{"formula": "AlGaHgSe₂Te₂", "sg": "C2, monoclinic", "xc": "r2SCANh", "remark": "doubtful: it includes the strain energy of another functional's geometry", "energy of mixing from HgGa2Se2Te2 and HgAl2Se2Te2 in the C2 structure [meV/atom]": 2.029}
{"formula": "AlGa₃Hg₂Se₄Te₄", "sg": "C2, monoclinic", "xc": "HSE06 hybrid DFT", "energy of mixing from HgGa2Se2Te2 and HgAl2Se2Te2 in the C2 structure [meV/atom]": 0.778}